Formula  Space group  Method  Wavenumber of the lowest-lying optical phonon at the Brillouin zone centre (negative if imaginary) [cm⁻¹]
FeMnSc$_2$Si$_2$  P$\bar{4}$m2  SevenNet-l3i5 (machine-learned potential)  110.5
nickel disilicide  Fm$\bar{3}$m  PBE  296.2